{"formula": "NdNiIn2(010) surface", "sg": "Cmcm, orthorhombic", "xc": "learned potential, on a structure that it relaxed and DFT didn't", "H adsorption energy from a machine-learned potential (structure relaxed with the same potential) [eV]": -0.29, "CH3 adsorption energy from relaxation with a machine-learned potential [eV]": 0.47, "difference in adsorption energies (H minus CH3) from geometry optimisation with a machine-learned force field [eV]": -0.76}
{"formula": "NiV2S4(11-2) surface", "sg": "C2/m, monoclinic", "xc": "learned potential, on a structure that it relaxed and DFT didn't", "H adsorption energy from a machine-learned potential (structure relaxed with the same potential) [eV]": -0.08, "OH adsorption energy from relaxation with a machine-learned potential [eV]": -0.08, "difference in adsorption energies (H minus OH) from geometry optimisation with a machine-learned force field [eV]": 0.00}
{"formula": "RhGa3(110) surface", "sg": "Cmcm, orthorhombic", "xc": "learned potential, on a structure that it relaxed and DFT didn't", "H adsorption energy from a machine-learned potential (structure relaxed with the same potential) [eV]": -0.18, "O adsorption energy from a machine-learned potential (structure relaxed with the same potential) [eV]": 0.35, "difference in adsorption energies Ead(H) − Ead(O) predicted by an ML potential on its own relaxed structures [eV]": -0.53}
{"formula": "C15b Laves phase MgCu4Sn(111) surface", "xc": "learned potential, on a structure that it relaxed and DFT didn't", "H adsorption energy from a machine-learned potential (structure relaxed with the same potential) [eV]": -0.74, "CH3 adsorption energy from relaxation with a machine-learned potential [eV]": 0.27, "difference in adsorption energies (H minus CH3) from geometry optimisation with a machine-learned force field [eV]": -1.00}
{"formula": "titanium diphosphide(210) surface", "sg": "Pnma, orthorhombic", "xc": "learned potential, on a structure that it relaxed and DFT didn't", "H adsorption energy from a machine-learned potential (structure relaxed with the same potential) [eV]": 0.04, "OH adsorption energy from relaxation with a machine-learned potential [eV]": -0.90, "difference in adsorption energies (H minus OH) from geometry optimisation with a machine-learned force field [eV]": 0.95}
{"formula": "TbCuAs2(102) surface", "sg": "P4/nmm, tetragonal", "xc": "learned potential, on a structure that it relaxed and DFT didn't", "H adsorption energy from a machine-learned potential (structure relaxed with the same potential) [eV]": -0.28, "CH3 adsorption energy from relaxation with a machine-learned potential [eV]": 0.30, "difference in adsorption energies (H minus CH3) from geometry optimisation with a machine-learned force field [eV]": -0.58}
{"formula": "delta-Ni3Sb(001) surface", "xc": "learned potential, on a structure that it relaxed and DFT didn't", "H adsorption energy from a machine-learned potential (structure relaxed with the same potential) [eV]": -0.68, "N adsorption energy from a machine-learned potential (structure relaxed with the same potential) [eV]": 0.22, "difference in adsorption energies Ead(H) − Ead(N) predicted by an ML potential on its own relaxed structures [eV]": -0.90}
{"formula": "MoRhP(210) surface", "sg": "Pnma, orthorhombic", "xc": "PET-MAD, on a structure that it relaxed and DFT didn't", "H adsorption energy from a machine-learned potential (structure relaxed with the same potential) [eV]": -0.65, "S adsorption energy from a machine-learned potential (structure relaxed with the same potential) [eV]": -2.10, "difference in adsorption energies Ead(H) − Ead(S) predicted by an ML potential on its own relaxed structures [eV]": 1.45}